Calculated properties

compound  space group  theory  remark  mixing energy relative to Al₅PAs₄ and Al₅PSb₄ in the Imm2 structure [meV/atom]
Al₅PSb₂As₂  Cm, No. 8  PBE+D3  doubtful: it includes the strain energy of another functional's geometry  17.15